First-principles data

β-Si₃N₄(0001) with 6.0 Si-H and 6.0 NH per nm², etch step (*N)2(*NH)SiH + HF(g) + H2O(g) → (*N)(*NH)SiHF + *NH + H2O(g) (HF breaking the Si-N back bond (to *N), with H2O as the proton's relay), 1.50 nm² supercell by RPBE//r2SCAN+rVV10 (remark: not checked against measurements) → co-adsorption energy of the two reactant molecules (negative if bound) -0.32 eV, E(separated products) − E(separated reactants) 0.58 eV, ΔE on going from isolated reactants to isolated products at the preferred site among those tested -0.15 eV, adsorbed product complex energy with respect to the isolated reactants 0.51 eV